{"compound": "m-zirconium dioxide", "system": "Be substitutional on Zr, charge -1, spin 1/2, about C1 symmetry, nucleus: Zr with 7 O at 2.03 to 2.38 Å, 2.12 Å from the atom with the most spin", "method": "DD-PBE0 on HSE06 geometries", "remark": "this charge is never the stable one; the isotropic part is numerically unsure by about 3 MHz; the isotropic part lacks core polarization", "isotropic ⁹¹Zr HFCC [MHz]": 19.8}
{"compound": "ordered Hf0.5Zr0.5O2", "space_group": "Pc", "system": "Ta substitutional on Hf, polar orthorhombic phase, Hf and Zr in alternate (001) planes, charge -2, spin 1/2, about C1 symmetry, nucleus: Zr with 7 O at 2.04 to 2.25 Å, 3.4 Å from the atom with the most spin", "method": "PBEsol on HSE06 geometries", "remark": "hardly checked against measurements for such a metal; this charge is never the stable one; the isotropic part is numerically unsure by about 3 MHz; the isotropic part lacks core polarization", "isotropic ⁹¹Zr HFCC [MHz]": -11.9}